crystal  space group  functional  result
Cs2CdSnBr5Cl  Amm2  PW91  theoretical E_gap 0.63 eV
SnZnO2  R3m  DFT (PBEsol)  direction-averaged hole mass m_h (harmonic mean) 0.635 mₑ